- Pt<sub>3</sub>Sn<sub>4</sub> in C2/m, (001) surface, film 5.4 angstroms in thickness: mBEEF (remark: doubtful) density of states N(E) averaged over approximately E<sub>F</sub> ± 0.2 eV 0.645 states/eV per atom
- Ta<sub>5</sub>Sn in Cmmm, (010) surface, film 6.8 angstroms in thickness: r2SCAN density of states N(E) averaged over approximately E<sub>F</sub> ± 0.2 eV 1.437 states/eV per atom
- BaScAs in P4/nmm, (101) surface, 11.9 Å film: PBEsol density of states N(E) averaged over approximately E<sub>F</sub> ± 0.2 eV 1.240 states/eV per atom
- Ni3Cu2Al in P-3m1, (0001) surface, 12.3 Å film: r2SCAN density of states N(E) averaged over approximately E<sub>F</sub> ± 0.2 eV 0.875 states/eV per atom
- Sc<sub>4</sub>HfN<sub>5</sub> in Immm, (010) surface, film 8.9 angstroms in thickness: PBEsol density of states N(E) averaged over approximately E<sub>F</sub> ± 0.2 eV 0.143 states/eV per atom
- CaLa<sub>2</sub>Cu<sub>2</sub>O<sub>6</sub> in I4/mmm, (101) surface, film 11.1 angstroms in thickness: r2SCAN+D3(BJ) density of states N(E) averaged over approximately E<sub>F</sub> ± 0.2 eV 0.252 states/eV per atom
- HfTi<sub>2</sub>V<sub>2</sub>N<sub>5</sub> in I4/mmm, (110) surface, film 4.2 angstroms in thickness: PBEsol density of states N(E) averaged over approximately E<sub>F</sub> ± 0.2 eV 0.768 states/eV per atom
- Sc<sub>3</sub>Se, slab cut parallel to the (001) plane, ~8 Å thick, outermost Sc replaced by Al: PBEsol density of states N(E) averaged over approximately E<sub>F</sub> ± 0.2 eV 0.737 states/eV per atom